Calculated properties

Task: estimate the DFT-r2SCAN result for Cs₂Li₂SiO₄ in No. 2.
Answer: formation energy from the elements -2.37 eV/atom

Task: estimate the r2SCAN+rVV10 result for K₂TlAc₃Se₆ (potassium thallium actinium selenide) in No. 12.
Answer: calculated min. direct gap 2.78 eV

Q: What does DFT-HSE06 give for FeVF₆ (iron vanadium fluoride) in No. 148?
A: The calculated energy gap is 2.47 eV.

As measured, NaMnO2 (Pmmn) has a density of 4.2 g/cm³ (β).
Task: estimate the DFT-r2SCAN result for beta-sodium manganese dioxide.
Answer: crystallographic density D_x 4.27 g cm⁻³, E_hull (compound itself excluded from the hull) -64 meV/atom and energy of cohesion 4.57 eV/atom

Q: What does DFT-PBE give for MnTiF6 in R-3?
A: The volume is 15.8 Å3/atom.

Task: estimate the DFT-r2SCAN result for K₄CrMoO₈ (potassium chromium molybdenum oxide) in No. 11.
Answer: crystallographic density D_x 2.93 g cm⁻³, E_hull (compound itself excluded from the hull) 11 meV/atom and energy of cohesion 4.72 eV/atom

Task: estimate the r2SCAN+U result for SrCrTeO₆ in No. 5.
Answer: volume 13.6 Å3/atom

Q: What does PBE0 give for Ca₆Zr₅TiF₃₆ (calcium zirconium titanium fluoride) in No. 12?
A: The volume is 19.2 Å3/atom.